DFT results

Formula	Space group	Method	Result
MoRu5CoAl5	I-4m2	rev-vdW-DF2	density of states N(E) averaged over approximately EF ± 0.4 eV 0.498 states/eV per atom
VCoGe	P-43m	DFT-PBEsol	density of states N(E) averaged over approximately EF ± 0.4 eV 0.542 states/eV per atom; relative energy E_rel (reference: F-43m ordering) 285.7 meV atom⁻¹